Simulation summary

When LaRhAl6 (space group P4/mmm, #123) is calculated with r2SCAN meta-GGA, the ε″ (interband, 3 eV) is 17 and the ε″ (interband, 5 eV) is 7.8.

When Mg6RhPt2 (space group P-3m1) is calculated with r2SCAN meta-GGA (remark: metallic, and in good metals electrons carry most of the heat), the Pugh ratio (K/G) is 2.97, the longitudinal acoustic velocity is 4.22 km s⁻¹, the vt is 2.03 km s⁻¹, the mean sound speed is 2.28 km s⁻¹, the Debye characteristic temperature is 266 K and the κ_min is 0.70 W/m·K.

We ran r2SCAN meta-GGA on La2NiPdAs2 (space group P-6m2) and found that its G is 41.2 GPa, its modulus of elasticity in tension is 109 GPa, its transverse contraction ratio is 0.32, its density is 7.60 g/cm³, its K is 98.0 GPa and its universal anisotropy index (5G_V/GR + KV/KR − 6) is 0.10.

When Y2Pd3Al5 (space group Ibam) is calculated with r2SCAN meta-GGA, the elastic constant C44 is 39.7 GPa, the elastic constant C55 is 38.2 GPa and the elastic constant C66 is 52.5 GPa.

When Zr2B (space group Cmcm, #63) is calculated with r2SCAN meta-GGA, the energy width ΔE of the hyperbolic window is 0.00 eV and the mean imaginary part of the interband dielectric function from 800 to 2500 nm is 42.

When BaPd2Zn (space group Pmmn, #59) is calculated with r2SCAN meta-GGA, the density of states at the Fermi level is 0.39 per eV per atom.

When VAgSb (space group P4/nmm, #129) is calculated with r2SCAN meta-GGA, the average Bader charge of V is 0.46 e, the average Bader charge of Ag is -0.01 e and the average Bader charge of Sb is -0.45 e.

We ran r²SCAN+rVV10 shifted to the HSE06 gap on Tl2Cu3FeTe4 (space group C222, #21) and found that its refractive index at 589 nm for light polarized along a is 3.05, its n (E ∥ b, λ = 589 nm) is 3.53 and its real part of the refractive index for E ∥ c at 589 nm is 2.75.